| compound | symmetry | functional | volume [Å³ per atom] |
|---|---|---|---|
| AgCdGaTe3 | P1 | r2SCAN+D4 | 31.8 |